Calculated properties

DFT (PBEsol) predicts that P<sub>Te</sub> (10-fold site) in Tl<sub>5</sub>Te<sub>3</sub> (I4/mcm) (1 of 12 replaced) has a N(E) within ~0.4 eV of E<sub>F</sub> of 0.394 states/eV per atom. N12 gives neutral Vac<sub>Fe</sub> (site 1 of 4) in PdFe<sub>15</sub> (Pm-3m) (supercell size: 32 atoms) a N(E) within ~0.4 eV of E<sub>F</sub> of 1.015 states/eV per atom, a near-E<sub>F</sub> spin polarization of -17.05 %, a total spin moment per cell of 73.05 Bohr magnetons and a maximum spin magnetic moment on a single atom of 2.613 Bohr magnetons. DFT (PBEsol) gives UOs2Si2 (C2/m) a N(E) within ~0.4 eV of E<sub>F</sub> of 1.199 states/eV per atom and a maximum spin magnetic moment on a single atom of 1.398 Bohr magnetons. GFN1-xTB (tight binding) gives O<sub>C</sub> (site 1 of 2) in ordered Ge<sub>0.5</sub>Si<sub>5.5</sub>C (R3m) (1 of 6 replaced) a N(E) within ~0.4 eV of E<sub>F</sub> of 0.210 states/eV per atom.